First-principles data

bare ruthenium(0001), MoO2Cl2 adsorbed on a full inhibitor layer of acetic acid (bound by AcOH → C2H3O2* + ½ H2; 7.6 per nm²), 1.57 nm² cell by transition-state theory on optB88-vdW//r²SCAN+rVV10 (remark: not checked against measurements; the adsorbed precursor is ionized, so this holds only at about one per cell; with estimated vibrations) -> Arrhenius activation energy of molecular desorption at 400 °C 0.64 eV, log10 of the first-order rate constant for molecular desorption in s⁻¹ at 250 °C 10.2, log10 of the first-order rate constant for molecular desorption in s⁻¹ at 400 °C 11.6, log10 of the first-order rate constant for molecular desorption in s⁻¹ at 550 °C 12.5